Simulation summary

Q: What does GGA-PBEsol give for triclinic SiGeC2O8 [P1] (remark: doubtful: the cell and its end members may not have kept one structure)?
A: The energy of mixing from SiCO4 and GeCO4 in the P1 structure is 9.262 meV/atom.